Calculations on NiAs-type FeSb with r2SCAN yield a magnetization M of 0.00 μ_B/atom. Calculations on calcium tin vanadium oxide (Ca2SnVO6) in P21/c, no. 14 with r²SCAN+U yield a magnetization M of 0.10 μ_B/atom. Calculations on the Mo-Ni-Ir compound Mo2Ni3Ir4 in C2/m, no. 12 with r2SCAN yield a magnetization M of 0.05 μ_B/atom. With r²SCAN+rVV10, we obtain for potassium uranium hafnium telluride (K2U2HfTe6) in C2/m, no. 12 a magnetization M of 0.55 μ_B/atom. Calculations on manganese platinum silicide (Mn2Pt5Si) in Pbam, no. 55 with r2SCAN yield a magnetization M of 0.00 μ_B/atom. Calculations on the U-Rh-In compound U2RhIn8 in P4/mmm, no. 123 with r2SCAN yield a magnetization M of 0.00 μ_B/atom. Calculations on α-CrF4 in P42/mnm with r²SCAN+U+rVV10 yield a magnetization M of 0.00 μ_B/atom. Calculations on the Ti-Pd-Au compound Ti2PdAu6 in C2/m, no. 12 with r2SCAN yield a magnetization M of 0.00 μ_B/atom. With r2SCAN, we obtain for cesium gadolinium yttrium oxide (Cs2GdYO4) in P-3m1, no. 164 a magnetization M of 0.00 μ_B/atom. Calculations on Sc8MnGa2 in Immm with r2SCAN yield a magnetization M of 0.00 μ_B/atom. Calculations on the Sr-Y-Mg compound SrYMg2 in P4/mmm, no. 123 with r2SCAN yield a magnetization M of 0.00 μ_B/atom. Calculations on the Sc-Ag-In compound Sc4Ag3In2 in C2/m, no. 12 with r2SCAN yield a magnetization M of 0.00 μ_B/atom. With r2SCAN, we obtain for the Ta-Mo-Cr compound TaMo2Cr in F-43m, no. 216 a magnetization M of 0.05 μ_B/atom. Calculations on Ta2V4C3As3 in C2/c, no. 15 with r2SCAN yield a magnetization M of 0.00 μ_B/atom. With r2SCAN, we obtain for the Zr-Ti compound Zr3Ti in Cmcm, no. 63 a magnetization M of 0.00 μ_B/atom. Calculations on NiSiF6 in R-3 with r²SCAN+U yield a magnetization M of 0.25 μ_B/atom. Calculations on VSiF6 in R-3 with r²SCAN+U yield a magnetization M of 0.38 μ_B/atom. With r2SCAN, we obtain for the Y-Ru-Zn compound Y4RuZn in F-43m, no. 216 a magnetization M of 0.00 μ_B/atom. With r2SCAN, we obtain for the La-Co-Al compound LaCoAl in Pbcm, no. 57 a magnetization M of 0.00 μ_B/atom. With r²SCAN+U, we obtain for Ba2Sr2La2Cu6O13 in Fmm2 a magnetization M of 0.00 μ_B/atom. With r2SCAN, we obtain for KSr3RhO6 in R-3c a magnetization M of 0.00 μ_B/atom. Calculations on Ca2Mn2C2N in C2/m, no. 12 with r2SCAN yield a magnetization M of 0.00 μ_B/atom. With r2SCAN, we obtain for the Gd-Pt-Sn compound GdPt2Sn in P63/mmc, no. 194 a magnetization M of 1.80 μ_B/atom. With r2SCAN, we obtain for the Ni-Pt compound NiPt in Cm, no. 8 a magnetization M of 0.61 μ_B/atom. In the lab, NiPt (disordered, Fm-3m) shows a saturation moment per atom of 0.25 μB (disordered, vibrating sample magnetometer). With r²SCAN+rVV10, we obtain for C8H8Ag2CoN6O11 in P-1, no. 2 a magnetization M of 0.00 μ_B/atom. With r²SCAN+rVV10, we obtain for Ba3Ce2ThBi6 in C2/m a magnetization M of 0.00 μ_B/atom. With r2SCAN, we obtain for the Eu-Ir-Ga compound EuIr2Ga8 in Pbam, no. 55 a magnetization M of 0.00 μ_B/atom. Calculations on rubidium gadolinium fluoride (Rb3GdF6) in C2/m, no. 12 with r2SCAN yield a magnetization M of 0.70 μ_B/atom. Calculations on U2SbN2 in I4/mmm, no. 139 with r2SCAN yield a magnetization M of 0.60 μ_B/atom. With r2SCAN, we obtain for copper zinc selenide (CuZn3Se4) in P-43m, no. 215 a magnetization M of 0.00 μ_B/atom. Calculations on uranium copper phosphide (UCu2P2) in P-3m1, no. 164 with r2SCAN yield a magnetization M of 0.00 μ_B/atom. With r²SCAN+rVV10, we obtain for rubidium potassium niobium chloride (RbKNbCl6) in P-31c, no. 163 a magnetization M of 0.11 μ_B/atom.